Calculations on a (100)-oriented surface of Ba2Mn2OSe2F2 (I4/mmm, No. 139) (d_slab = 6.4 Å) with DFT-PBEsol yield a surface energy of 0.71 J/m2. Calculations on the (010) surface of Zr2SiGe (P21/m) (3.9 Å film) with PET-OMAD-S (machine-learned potential) yield a surface energy of 1.87 J/m2. Calculations on a (001)-oriented surface of Mg2ZnSi2 (P2/c, No. 13) (d_slab = 10.0 Å) with PET-OMAD-S (machine-learned potential) yield a surface energy of 0.82 J/m2. Calculations on a (010)-oriented surface of InGa3As4 (Cm, No. 8) (d_slab = 8.3 Å) with revTPSS (remark: doubtful: it includes the strain energy of another functional's geometry) yield a surface energy of 0.44 J/m2. With DFT-r2SCAN, we obtain for a (11-20)-oriented surface of In3Al2AsSb4 (R3m, No. 160) (d_slab = 4.4 Å) (remark: doubtful: it includes the strain energy of another functional's geometry) a surface energy of 0.39 J/m2. With EAM (force field), we obtain for a (010)-oriented surface of TiMo (Cmmm, No. 65) (d_slab = 11.6 Å) a surface energy of 1.76 J/m2. Calculations on the (11-20) surface of ScVC2 (R-3m) (7.7 Å film) with PET-MAD-S 1.6 (machine-learned potential) yield a surface energy of 2.79 J/m2. With DFT (LDA), we obtain for a (11-20)-oriented surface of Al3P2As (P3m1, No. 156) (d_slab = 9.8 Å) (remark: doubtful: it includes the strain energy of another functional's geometry) a surface energy of 1.00 J/m2. With DFT-PBEsol, we obtain for a (110)-oriented surface of TiNbRu2 (P4/mmm, No. 123) (d_slab = 8.6 Å) a surface energy of 2.55 J/m2. With SevenNet-l3i5 (machine-learned potential), we obtain for the (100) surface of GaAl4Sb5 (Imm2) (8.7 Å film) a surface energy of 0.46 J/m2. With MACE-MPA-0 (machine-learned potential), we obtain for a (110)-oriented surface of B2 CoAl (d_slab = 14.1 Å) a surface energy of 2.10 J/m2. Calculations on the (100) surface of FeNiSi2 (P21) (13.4 Å film) with DFT-PBE (remark: doubtful) yield a surface energy of 1.59 J/m2.